First-principles data

formula, space group, method, remark, net magnetic moment μ [μ_B/atom], experiment
La6Ir3Zn, No. 11, DFT (r2SCAN), -, 0.00, -
BaAg2SnS4, No. 23, r2SCAN+rVV10, -, 0.00, -
SrAgAsO4, Cmcm, hybrid DFT (HSE06), -, 0.00, -
Mg2CdO3, No. 71, hybrid DFT (HSE06), -, 0.00, -
AcMg3Zn2, No. 191, DFT (r2SCAN), -, 0.00, -
Pb16O15Se, No. 8, r2SCAN+rVV10, -, 0.00, -
KBiGeS4, P21/c, DFT (r2SCAN), -, 0.00, -
Mo2Co3Si Laves phase, -, DFT (r2SCAN), the magnetic order is undecided, 0.11, -
Nb2Ru5Si3, No. 166, DFT (r2SCAN), -, 0.00, -
YMg4Rh, No. 51, r2SCAN+rVV10, -, 0.00, -
FeCoP, No. 62, revTPSS, -, 0.67, -
Tm3Pd8Sb4, No. 225, DFT (PBEsol), 4f moments left out, 0.00, -
NaLuTe2, R-3m, hybrid DFT (HSE06), -, 0.00, -
Sr2OF2, No. 132, r2SCAN+rVV10, -, 0.00, -
Sr16ZnCo7Nb8O48, No. 225, r2SCAN+U, -, 0.01, -
CdAu2GeTeSe3, Cm, r2SCAN+rVV10, -, 0.00, -
beta-manganese dioxide, -, r2SCAN+rVV10, -, 0.00, -
Al2SiTe, No. 122, hybrid DFT (HSE06), -, 0.00, -
PrNi, Cmcm, DFT (r2SCAN), 4f moments left out, 0.00, saturation moment per atom = 1.13 μB (bulk magnetization)
YHg8Zn7O16, C2/m, r2SCANh, -, 0.00, -
Ag3Sb, Pmmn, DFT (r2SCAN), -, 0.00, -
Hf2MoIn, No. 225, DFT (r2SCAN), -, 0.00, -
Cs8Cu16IrV7Se32, No. 1, r2SCAN+rVV10, -, 0.00, -
ScAs5, P21/m, DFT (r2SCAN), -, 0.00, -
Pr4Mg5Ge6, No. 36, DFT (r2SCAN), 4f moments left out, 0.00, -
Li9SrPd3, No. 12, r2SCAN+rVV10, -, 0.00, -
delafossite YCuO2, No. 166, hybrid DFT (HSE06), -, 0.00, -
Pr3CuSi2, Pnma, DFT (r2SCAN), 4f moments left out, 0.30, -
ScRhAl, No. 107, DFT (r2SCAN), -, 0.00, -
ErFe6Al6, No. 71, DFT (r2SCAN), 4f moments left out; the magnetic order is undecided, 0.93, -
Bi8GaIr7O32, No. 1, r2SCANh, the magnetic order is undecided, 0.04, -
Ba6IrAu, C2/m, DFT (r2SCAN), -, 0.00, -